DFT results

* Er5S7 in C2/m, monoclinic: r2SCAN wavelength (dip in reflectance) 600 nm, reflectance (dip in reflectance) 14 %
* UHg2Se2 in C2/m, monoclinic: r2SCAN+rVV10 band centre from the Fermi level (filled shells, Se 4p) -3.16 eV